{"compound": "amorphous SiO2 with 4.1 OH/nm²", "system": "reaction O-H* + Ru(dmbd)(CO)3 → O-Ru(CO)3(dmbd·H)* (Ru(dmbd)(CO)3 = tricarbonyl(2,3-dimethylbutadiene)ruthenium) at a full inhibitor layer of acetic acid (bound by AcOH + OH* → C2H3O2* + H2O; 3.4 per nm²), surface cell area 1.45 nm², p = 10 Pa", "method": "transition-state theory on rev-vdW-DF2//r2SCAN+rVV10", "remark": "not checked against measurements; one patch of a glass that a learned potential made; the slab has a lower form; with estimated vibrations", "common logarithm of the forward reaction rate coefficient (per second, from the adsorbed state) at 250 °C": -12.3}
{"compound": "amorphous Si3N4 with 4.3×10¹⁴ cm⁻² NH2 and 4.3×10¹⁴ cm⁻² NH", "system": "reaction [C5H7O2]* + RuCpEt(CO)2 → [C5H7O2]Ru(C5H5)Et(CO)* + CO (RuCpEt(CO)2 = dicarbonyl(cyclopentadienyl)(ethyl)ruthenium) at a full inhibitor layer of acetylacetone (enol) (bound by Hacac + NH2* → C5H7O2* + NH3; 3.4 per nm²), less one molecule per cell,, surface cell area 1.16 nm², p = 10 Pa", "method": "transition-state theory on ωB97M-V//r2SCAN+rVV10", "remark": "not checked against measurements; an unconfirmed saddle; its edge-sharing tetrahedra may be unusually reactive; one patch of a glass that a learned potential made; the slab has a lower form; with estimated vibrations", "common logarithm of the forward reaction rate coefficient (per second, from the adsorbed state) at 250 °C": -10.6}
{"compound": "bare (0001) face of ruthenium", "system": "reaction [C5H7O2]* + RuCpEt(CO)2 → [C5H7O2]Ru(C5H5)Et(CO)* + CO (RuCpEt(CO)2 = dicarbonyl(cyclopentadienyl)(ethyl)ruthenium) at a full inhibitor layer of acetylacetone (enol) (bound by Hacac → C5H7O2* + ½ H2; 2.5 per nm²), less one molecule per cell,, surface cell area 1.57 nm², p = 10 Pa", "method": "transition-state theory on optB88-vdW//r2SCAN+rVV10", "remark": "not checked against measurements; from a constrained structure, not a true saddle; with estimated vibrations", "common logarithm of the forward reaction rate coefficient (per second, from the adsorbed state) at 250 °C": -0.2}